Hg1 O4 S1 (Pmn2₁), ultrathin sheet, 1 layer thick by PBE+D3(BJ) -> electron affinity 5.08 eV
Al3 B1 P4, ultrathin sheet by PBEsol (remark: doubtful: the cell and its end members may not have kept one structure) -> energy of mixing from BP and AlP as such sheets 133.4 meV/atom
In4 N3 P1 (P4̄3m), neutral V(In), 32 atoms/cell by PBEsol -> net spin moment of the cell 2.926 μB, largest spin moment on one atom 0.591 μB
Al1 Ga1 In2 N4 (112̄0) surface (P3m1), thickness t = 5.1 Å by LDA -> electron affinity 4.99 eV
γ-GaSe (R3m), ultrathin sheet, 3L by PBE+D3(BJ) -> mean distance to the nearest neighbour 2.461 Å, height between the outermost atoms 20.69 Å, mean spacing of the layers 7.938 Å
Cu1 Th2 (101) surface (I4/mcm), thickness t = 11.1 Å by r2SCAN -> mean distance to the nearest neighbour 2.910 Å, distance between the film's outermost nuclei 9.496 Å, shortest distance between two atoms 2.764 Å
Hf1 O4 Sn1 (Cmmm) by PBEsol -> formation energy -2.63 eV per atom
Ir3TeSe5 (Cm) by r2SCAN -> density 9.914 g/cm³, mean distance to the nearest neighbour 2.499 Å, lattice constant a 18.84 Å, lattice constant b 3.809 Å, lattice constant c 5.132 Å, β of the conventional cell 91.39 °
Nb1 Si4 W1 (100) surface (C2/m), thickness t = 4.0 Å by PBE -> work function 4.48 eV
Mo2 Ni1 Pt4 Si5 (Pm) by LAK -> density of states within about 0.4 eV of the Fermi level 0.422 states/eV per atom
As2 Pd1 (001) surface (C2/c), thickness t = 8.0 Å by LDA -> computed band gap 0.00 eV
ordered AlSe₀.₅S₀.₅ (P6̄m2), Pb(Al) (next to 1 Al and 3 S), 1/16 substitution by PBE+D3(BJ) -> computed gap between filled and empty levels 0.000 eV